According to ωB97M-V//ωB97X-D3(BJ), the gas-phase dissociative electron attachment e⁻ + ZrCl3(hfac) → ZrCl3⁻ + hfac (hfac: hexafluoroacetylacetonato) (remark: not checked against measurements; a ground state's spin is unsure) has a reaction threshold energy from thermochemistry at 0 K of 3.64 eV.
According to CCSD(T)//ωB97X-D3(BJ), the gas-phase dissociative ionization e⁻ + InMe2(dmp) → InMe2⁺ + dmp + 2 e⁻ (dmp: 3-dimethylaminopropyl) (remark: not checked against measurements) has a reaction threshold energy from thermochemistry at 0 K of 9.22 eV.
According to B2GP-PLYP-D3(BJ)//ωB97X-D3(BJ), the gas-phase dissociative electron attachment e⁻ + BMe2(Me-amd) → BMe2 + Me-amd⁻ (Me-amd: N,N'-dimethylacetamidinato) (remark: not checked against measurements) has a reaction threshold energy from thermochemistry at 0 K of 3.40 eV.
At the PBE0-D3(BJ)//ωB97X-D3(BJ) level, the gas-phase ion-pair formation e⁻ + Pt(CO)3(CNMe) → Pt(CO)2(CNMe)⁻ + CO⁺ + e⁻ (CNMe: methyl isocyanide) (remark: not checked against measurements) shows a reaction threshold energy from thermochemistry at 0 K of 13.80 eV.
At the CCSD(T)//ωB97X-D3(BJ) level, the gas-phase dissociative ionization e⁻ + HfCl3(NMe2) → HfCl3 + NMe2⁺ (rearranged) + 2 e⁻ (remark: not checked against measurements) shows a reaction threshold energy from thermochemistry at 0 K of 10.01 eV.
According to CCSD(T)//ωB97X-D3(BJ), the gas-phase dissociative ionization e⁻ + Hf(NMe2)(OH)3 → Hf(OH)3⁺ + NMe2 + 2 e⁻ (remark: not checked against measurements) has a reaction threshold energy from thermochemistry at 0 K of 10.43 eV.
According to ωB97M-V//ωB97X-D3(BJ), the gas-phase dissociative electron attachment e⁻ + La(NH2)(NEtMe)2 → La(NH2)(NEtMe)⁻ + NEtMe (remark: not checked against measurements) has a reaction threshold energy from thermochemistry at 0 K of 2.89 eV.
According to B2GP-PLYP-D3(BJ)//ωB97X-D3(BJ), the gas-phase dissociative electron attachment e⁻ + Ti(vinyl)(NMe2)3 → Ti(NMe2)3⁻ + C2H3 (remark: not checked against measurements; a ground state's spin is unsure) has a reaction threshold energy from thermochemistry at 0 K of 3.43 eV.